With LAK on r2SCAN geometries, we obtain for an O atom (of a hydroxyl; neighbours Zn at 2.02 Å (which has 5 O), Zn at 2.06 Å (5 O), In at 2.22 Å (6 O); H at 0.973 Å; 0.97 Å from the defect) at interstitial H (charge -1; as a hydroxyl; nearest metals Zn at 2.4 Å, Zn at 2.5 Å, Ga at 2.5 Å, Ga at 2.5 Å and In at 2.8 Å) in amorphous form of InGaZnO4 (remark: such values missed their lab check; a learned potential made the glass; metals trap two of the electrons, and in HSE06 such forms are almost never as stable as charge +1) a ¹⁷O NMR quadrupolar coupling parameter C_Q of -5.75 MHz and an electric field gradient asymmetry parameter of 0.38.